Calculated properties

Q: What does PBEsol give for CMgScSnTi (space group Pmmm, orthorhombic)?
A: The elastic Debye temperature is 528.4 K.

Q: What does PBEsol give for AgAl2Ti (space group P4/mmm, tetragonal)?
A: The elastic Debye temperature is 401.2 K.

Task: estimate the HSE06 result for FeIrSi2 (space group P4/mmm, tetragonal).
Answer: elastic Debye temperature 407.9 K

Task: estimate the PBEsol result for Ga3BNP3 (space group Amm2).
Answer: elastic Debye temperature 549.5 K

Task: estimate the PBEsol result for Ba2Mg2OP2 (space group P6_3/mmc, hexagonal).
Answer: elastic Debye temperature 328.7 K

Q: What does PBEsol give for dihafnium sulfide (space group P-3m1, trigonal)?
A: The elastic Debye temperature is 295.9 K.

Q: What does r2SCAN give for CHf2N3Nb2 (space group Pmmm, orthorhombic)?
A: The elastic Debye temperature is 588.9 K.

Task: estimate the PBEsol result for Cu2MgRh (space group P4/mmm, tetragonal).
Answer: elastic Debye temperature 377.7 K

Task: estimate the PET-OMAD-S (machine-learned potential) result for ordered CdS0.25Se0.25Te0.5 (space group Amm2, orthorhombic).
Answer: elastic Debye temperature 171.4 K

Task: estimate the optPBE-vdW result for Ge2LaMg (space group P4/mmm, tetragonal).
Answer: elastic Debye temperature 282.8 K

Q: What does PBEsol give for HfMgO6Y2 (space group R-3, rhombohedral)?
A: The elastic Debye temperature is 470.7 K.

Task: estimate the PBEsol result for marcasite iron ditelluride (space group Pnnm, orthorhombic) (under 4.5 GPa pressure).
Answer: elastic Debye temperature 388.9 K

Q: What does PBEsol give for Ba2Bi2Cd (space group Cmc2_1, orthorhombic)?
A: The elastic Debye temperature is 144.9 K.

Q: What does PBEsol give for In2Ga4AlSb7 (space group Imm2)?
A: The elastic Debye temperature is 235.2 K.

Task: estimate the PBEsol result for AsGaIn2Sb2 (space group Imm2, orthorhombic).
Answer: elastic Debye temperature 222.5 K

Q: What does PBEsol give for Li2S3Si (space group Cc, monoclinic)?
A: The elastic Debye temperature is 351.4 K.